First-principles data

formula, case, functional, remark, out-of-plane polarization in the film's middle as a share of the bulk's [%]
shorted FeCAP made of (001)-oriented Pca21 Hf0.5Zr0.5O2 and W(110) electrodes, "8 cation planes thick, ordered alloy, bcc W strained to fit the film, abrupt single-domain model, polarization counted from cubic fluorite, with 1/2 O removed for each outermost cation at its top interface, polarized toward the top interface", r²SCAN+rVV10, not checked against measurements, 94
shorted FeCAP made of (001)-oriented Pca21 Hf0.5Zr0.5O2 and Mo(110) electrodes, "8 cation planes thick, ordered alloy, bcc Mo strained to fit the film, single domain, polarization counted from cubic fluorite, with Si in place of all the outermost cations at its top interface, polarized away from the top interface", r²SCAN+rVV10, not checked against measurements, 95